Formula & Symmetry & Theory & E_form [eV/atom] \\
\hline
Li18SbAs5 & P-62m & PBEsol & -0.7 \\
Pd2CaAs2 & I4/mmm & PBEsol & -0.7 \\